monoclinic ordered SnGe0.5Si1.5N4 [#12], indium substitutional on silicon (In_Si) (6-fold site), sublattice concentration 1/6 / PBEsol+D3 (remark: doubtful: it includes the strain energy of another functional's geometry) / ΔE_sub: 3.7 eV